Calculations on an O atom (bonded to 2 In and 1 Ga; 3.92 Å from the defect) at interstitial H (charge -1; as H on metal; nearest metals Zn at 1.7 Å, In at 2.0 Å, Ga at 2.4 Å, Zn at 3.0 Å and Ga at 3.1 Å) in amorphous InGaZnO4 cooled from the melt at 3 K/ps with r2SCAN (remark: such values missed their lab check; a learned potential made the glass; usually not the lowest form at this charge; the sign means little, as η is near 1) yield a ¹⁷O C_Q of 4.52 MHz and an electric field gradient asymmetry parameter of 0.98.